Simulation summary

GaN, sheet; GGA-PBEsol; mean in-plane stiffness (2D Young's modulus): 111.8 N/m
Se1 Tl2, free-standing 2D crystal; GGA-PBEsol; mean in-plane stiffness (2D Young's modulus): 10.35 N/m
VSe2, sheet; GGA-PBEsol; mean in-plane stiffness (2D Young's modulus): 82.09 N/m; largest on-site spin moment: 0.913 μB
Se2 Zr1, free-standing 2D crystal; GGA-PBE; mean in-plane stiffness (2D Young's modulus): 62.09 N/m
Br1 Cl1 Co1, free-standing 2D crystal; GGA-PBEsol; mean in-plane stiffness (2D Young's modulus): 20.76 N/m; largest on-site spin moment: 2.425 μB
Pt1 Te2, free-standing 2D crystal; PET-OMAD-S (machine-learned potential); mean in-plane stiffness (2D Young's modulus): 44.85 N/m
S3 Ti1, free-standing 2D crystal; GGA-PBEsol; mean in-plane stiffness (2D Young's modulus): 92.17 N/m
PbPTe3, sheet; GGA-PBEsol; mean in-plane stiffness (2D Young's modulus): 16.17 N/m
Si, free-standing 2D crystal; PBE+D3(BJ); mean in-plane stiffness (2D Young's modulus): 70.61 N/m
Ge1 O4 Sn1, free-standing 2D crystal; PET-MAD-S 1.6 (machine-learned potential); mean in-plane stiffness (2D Young's modulus): 144.1 N/m
I2 Sn1, free-standing 2D crystal; PET-OMat-S+D3(BJ) (machine-learned potential); mean in-plane stiffness (2D Young's modulus): 14.87 N/m
InGaSe2, sheet; DFT-LDA; mean in-plane stiffness (2D Young's modulus): 61.80 N/m
Se1 Sn1, free-standing 2D crystal; SevenNet-0 (machine-learned potential); mean in-plane stiffness (2D Young's modulus): 32.62 N/m
WSe2, sheet; GFN1-xTB (tight binding); mean in-plane stiffness (2D Young's modulus): 106.7 N/m
HfSSe, sheet; GGA-PBE; mean in-plane stiffness (2D Young's modulus): 72.25 N/m
Hf1 Se2, free-standing 2D crystal; GGA-PBEsol; mean in-plane stiffness (2D Young's modulus): 69.78 N/m
PtSSe, sheet; GFN1-xTB (tight binding); mean in-plane stiffness (2D Young's modulus): 47.17 N/m
Bi1 Sb1 Se3, free-standing 2D crystal; GGA-PBE; mean in-plane stiffness (2D Young's modulus): 62.67 N/m
VS2, sheet; PET-OMat-S (machine-learned potential); mean in-plane stiffness (2D Young's modulus): 83.87 N/m
Pb2 S1 Se1, free-standing 2D crystal; GGA-PBEsol; mean in-plane stiffness (2D Young's modulus): 44.74 N/m
B1 P1, free-standing 2D crystal; PET-OMat-S+D3(BJ) (machine-learned potential); mean in-plane stiffness (2D Young's modulus): 129.2 N/m
Ba3 Cl5 I1, free-standing 2D crystal; GGA-PBEsol; mean in-plane stiffness (2D Young's modulus): 16.47 N/m
Te2 W1, free-standing 2D crystal; PET-MAD-S 1.6 (machine-learned potential); mean in-plane stiffness (2D Young's modulus): 66.15 N/m
O2 W1, free-standing 2D crystal; GGA-PBEsol; mean in-plane stiffness (2D Young's modulus): 246.5 N/m